Pt2Ag3 [I4/mmm] | HSE | lowest optical phonon at the zone centre (negative if imaginary): 51.76 cm⁻¹
Mg₃Al₂P₄ [#15] | PET-OMat-S (machine-learned potential) | lowest optical phonon at the zone centre (negative if imaginary): 70.51 cm⁻¹
C₇H₄Cl₂O [#4], under 4 GPa | r²SCAN+D3(BJ) | lowest optical phonon at the zone centre (negative if imaginary): 35.50 cm⁻¹
Ti₂WMn₃ [#123] | GGA-PBEsol | lowest optical phonon at the zone centre (negative if imaginary): 100.2 cm⁻¹
Pd₂CuSn [#51] | PET-MAD-S 1.6 (machine-learned potential) | lowest optical phonon at the zone centre (negative if imaginary): 70.38 cm⁻¹
lonsdaleite (C) [#194] | GFN1-xTB (tight binding) | lowest optical phonon at the zone centre (negative if imaginary): 522.2 cm⁻¹
InGaWO6 [P-31c] | PET-MAD-S 1.6 (machine-learned potential) | lowest optical phonon at the zone centre (negative if imaginary): 70.35 cm⁻¹
BeHg₂SSe₂ [#44] | GGA-PBEsol | lowest optical phonon at the zone centre (negative if imaginary): 13.47 cm⁻¹
CoPt₂Ni₃GeSi₅ [#25] | MACE-MPA-0 (machine-learned potential) | lowest optical phonon at the zone centre (negative if imaginary): 52.64 cm⁻¹
Sc₅Pt₄In [#123] | PET-OMat-S (machine-learned potential) | lowest optical phonon at the zone centre (negative if imaginary): 38.71 cm⁻¹
Mg₄Au₃Pb [#166] | PET-OMAD-S (machine-learned potential) | lowest optical phonon at the zone centre (negative if imaginary): 33.22 cm⁻¹
Be₄CdSnS₆ [#10] | PET-OMat-S (machine-learned potential) (remark: doubtful: it relaxed to a cell whose proportions differ from the given one's by over 8%) | lowest optical phonon at the zone centre (negative if imaginary): -239.5 cm⁻¹
Hf₂CTe [#194] | PET-MAD-S 1.6 (machine-learned potential) | lowest optical phonon at the zone centre (negative if imaginary): 62.00 cm⁻¹
Al₇Mn₂ [#12] | PET-OMat-S (machine-learned potential) | lowest optical phonon at the zone centre (negative if imaginary): 143.7 cm⁻¹
CoPd₇ [#139] | EAM (force field) | lowest optical phonon at the zone centre (negative if imaginary): 98.62 cm⁻¹
CaTaNO2 [P4mm] | GGA-PBEsol | lowest optical phonon at the zone centre (negative if imaginary): 117.5 cm⁻¹ | mean electronic relative permittivity: 5.415 | long-wavelength refractive index (mean over directions): 2.327
SmCoGe [P4/nmm] | PET-OMat-S (machine-learned potential) | lowest optical phonon at the zone centre (negative if imaginary): 93.29 cm⁻¹
TaW₅Mo [#42] | EAM (force field) | lowest optical phonon at the zone centre (negative if imaginary): 50.78 cm⁻¹
H₅PCl₂ [#44] | rev-vdW-DF2 | lowest optical phonon at the zone centre (negative if imaginary): 26.27 cm⁻¹
MnFe2Pt2Pd5 [P4mm] | PET-OMat-S (machine-learned potential) | lowest optical phonon at the zone centre (negative if imaginary): 42.50 cm⁻¹
rock-salt PbS, ε_biax = -0.5% in the (110) plane | AM05 | lowest optical phonon at the zone centre (negative if imaginary): 84.17 cm⁻¹
kotulskite (PdTe) [P63/mmc], +2.25% shear strain between [1-100] and [0001] | optB88-vdW | lowest optical phonon at the zone centre (negative if imaginary): 69.35 cm⁻¹
Y3FeInS7 [P63] | PET-OMat-S (machine-learned potential) | lowest optical phonon at the zone centre (negative if imaginary): 57.61 cm⁻¹
V₃Mo₄ [#139] | PET-OMAD-S (machine-learned potential) | lowest optical phonon at the zone centre (negative if imaginary): 74.25 cm⁻¹